According to transition-state theory on HSE06-D3(BJ)//r²SCAN+rVV10, the reaction Mo(CO)3(cht·H)* + H2 → Mo(CO)2(cht·H)(H2)* + CO on amorphous SiO2 with 4.1 OH per nm², carrying the product of O-H* + Mo(cht)(CO)3 → O-Mo(CO)3(cht·H)* (1.45 nm² cell, gas at 10 Pa) (remark: not checked against measurements; from a constrained structure, not a true saddle; one patch of a glass that a learned potential made; the slab has a lower form; with estimated vibrations) has a base-10 logarithm of the unimolecular rate constant from the adsorbed state in s⁻¹ at 250 °C of -0.6.